First-principles data

When the reaction N2H4* → NH2NH* + H* on Ir(111) precovered with 7.8 Cl per nm² (1.03 nm² cell) is calculated with r2SCAN+rVV10//rev-vdW-DF2 (remark: not checked against measurements; the layer rearranges into a higher form than its reference, and a lower one may exist; the search may have missed a lower arrangement of the layer), the ΔE_rxn (species adsorbed separately) is 0.98 eV. When the complex formed by an indium dopant on a hafnium site and a nitrogen dopant on an oxygen site (In_Hf–N_O) in monoclinic HfO₂ (P2₁/c) (charge +3, spin 1/2, on the O site with 3 Hf at a mean 2.08 Å, about C1 symmetry, nucleus: Hf with 7 O at 2.02 to 2.24 Å and 1 N at 2.58 Å, 2.58 Å from the atom with the most spin) is calculated with DD-PBE0 on HSE06 geometries (remark: the isotropic part lacks core polarization), the A_iso(¹⁷⁷Hf) is 15.5 MHz and the ¹⁷⁷Hf anisotropic hyperfine parameter b (A∥ = a + 2b) is 1.06 MHz. We ran RPBE on r2SCAN geometries on dissolved Sn in TiSi (Pnma) (rich limits set by the pure elements or spontaneous vacancies, ignoring other compounds) (remark: the same calculation in r2SCAN missed its lab check) and found that its activation energy for Si-vacancy-mediated diffusion at equilibrium under Ti-rich conditions, referenced to the most stable site is 3.83 eV and its Q (V_Si mechanism, equilibrium, Si-rich, from the most stable site) is 5.31 eV. We ran harmonic transition-state theory on RPBE//rev-vdW-DF2 on CH₃CH₂OH(ads) → CH₃CH₂O(ads) + H(ads) on chd-precovered (1.9 nm⁻²) Ru(0001) (1.59 nm² cell, chd: 1,3-cyclohexadiene) (remark: the reactant is unbound in this method, so this means little) and found that its log10 of the forward rate constant in s⁻¹ at 200 °C is 7.6, its log10 of the forward rate constant in s⁻¹ at 300 °C is 8.5 and its log10 of the forward rate constant in s⁻¹ at 400 °C is 9.1. We ran DD-PBE0 on HSE06 geometries on the complex formed by a chlorine dopant on a carbon site and a phosphorus dopant on a silicon site (Cl_C–P_Si) in 4H-SiC (4H polytype, charge -1, spin 1/2, on the hexagonal site of C and the quasi-cubic site of Si, about C1 symmetry, nucleus: C with 4 Si at 1.83 to 1.89 Å, 1.83 Å from the atom with the most spin) and found that its carbon-13 contact hyperfine coupling is 26.6 MHz, its ¹³C anisotropic hyperfine parameter b (A∥ = a + 2b) is 2.46 MHz and its N↑ − N↓ in the atom's Voronoi cell is 0.033 electrons. When the cleavage of CH₃NCCH₂* into CH₂CNCH₂* and H* on Al/Cu-terminated η2-CuAl(001) (setting with b shortest and a longest) is calculated with harmonic transition-state theory on RPBE//rev-vdW-DF2 (remark: the barrier may be too low, as DFT didn't follow the whole path), the log10 of the forward rate constant in s⁻¹ at 200 °C is -3.2, the log10 of the forward rate constant in s⁻¹ at 300 °C is -0.4, the log10 of the forward rate constant in s⁻¹ at 400 °C is 1.6, the log10 of the backward rate constant in site⁻¹ s⁻¹ at 300 °C and unit coverages is 5.2 and the log10 of the probability of reaction per surface impingement from the gas at 300 °C is -4.2. We ran HISS on a (V_As + 2F) defect near the Al₂O₃/In₀.₅Ga₀.₅As(001) interface with cation termination of the In₀.₅Ga₀.₅As (2.0 Å into the In0.5Ga0.5As from interface 1, the upper cation-terminated (001) face of In0.5Ga0.5As against Al2O3) (remark: one site in one model; includes a wider rearrangement of the stack; not checked against measurements) and found that its E_pass (vs. F₂ molecules, EF at In₀.₅Ga₀.₅As midgap, exothermic if negative) is -8.05 eV and its passivation reaction energy (negative if exothermic) from 2 HF, releasing H2 (Fermi level at mid-gap of In0.5Ga0.5As) is -1.97 eV. We ran DFT-r2SCAN on C11b WSi₂ with Al substituted on W sites at the (114)[1-10] symmetric tilt grain boundary (one solute atom per 0.82 nm²) (remark: not checked against measurements) and found that its E_seg,min (from a substitutional site in bulk WSi₂, negative if bound) is -1.78 eV.